DFT results

Compound & Symmetry & Functional & Permittivity at 633 nm (ε1) & Permittivity at 633 nm (ε2) \\
\hline
VCr$_{3}$Al$_{2}$ & P4mm, No. 99 & r2SCAN & 12 & 22 \\